DFT results

| crystal | space group | case | functional | result | experimental value |
|---|---|---|---|---|---|
| cubic Si3N4 | - | neutral Si vacancy (6-fold site), cell size N_atoms = 28 | LAK | theoretical widest gap near the Fermi level 3.202 eV; theoretical gap between filled and empty levels 0.000 eV | undoped Si3N4 (γ, spinel, Fd-3m): band gap 5.05 eV |
| FeB-type TiSi | Pnma | (100) surface, 16.3 Å film | DFT (PBE) | work function 2.94 eV | - |